{"formula": "BiSn2Sb3Te8", "sg": "Pm", "xc": "PBE0@PBE", "remark": "doubtful: the step to a band edge, which was taken from another method's bands, may not hold here", "calculated bandgap [eV]": 1.01}
{"formula": "monoclinic Ga2O3", "case": "(001) slab, d_slab = 11.4 Å", "experiment": "bulk Ga2O3 (β, C2/m): optical gap 4.7 eV (single crystal, (001) face, UV transmission)", "xc": "DFT (PBE)", "calculated bandgap [eV]": 1.03}